1. AgRh2B [R3m]: r2SCAN meta-GGA main component Vzz of the EFG tensor at Ag -1.83 ×10²¹ V/m², electric field gradient asymmetry η at the silver nucleus 0.00, main component Vzz of the EFG tensor at B -0.27 ×10²¹ V/m², electric field gradient asymmetry η at the boron nucleus 0.00, modulus of the boron nuclear quadrupole coupling e²Qq/h 0.266 MHz, maximum boron nuclear quadrupole resonance (NQR) frequency 0.133 MHz
2. Al2NbSc [P4/mmm]: r2SCAN meta-GGA main component Vzz of the EFG tensor at Sc 2.65 ×10²¹ V/m², electric field gradient asymmetry η at the scandium nucleus 0.00, modulus of the scandium nuclear quadrupole coupling e²Qq/h 14.1 MHz, maximum scandium nuclear quadrupole resonance (NQR) frequency 3.02 MHz, main component Vzz of the EFG tensor at Nb 4.55 ×10²¹ V/m², electric field gradient asymmetry η at the niobium nucleus 0.00
3. Ga3ScY [Cmcm]: r2SCAN meta-GGA main component Vzz of the EFG tensor at Y -1.99 ×10²¹ V/m², electric field gradient asymmetry η at the yttrium nucleus 0.51, main component Vzz of the EFG tensor at Sc -1.27 ×10²¹ V/m², electric field gradient asymmetry η at the scandium nucleus 0.12, modulus of the scandium nuclear quadrupole coupling e²Qq/h 6.78 MHz, maximum scandium nuclear quadrupole resonance (NQR) frequency 1.45 MHz
4. Ga2Cu4ZrSc [P-6m2]: r2SCAN meta-GGA main component Vzz of the EFG tensor at Sc -0.57 ×10²¹ V/m², electric field gradient asymmetry η at the scandium nucleus 0.00, modulus of the scandium nuclear quadrupole coupling e²Qq/h 3.03 MHz, maximum scandium nuclear quadrupole resonance (NQR) frequency 0.648 MHz, main component Vzz of the EFG tensor at Zr -2.85 ×10²¹ V/m², electric field gradient asymmetry η at the zirconium nucleus 0.00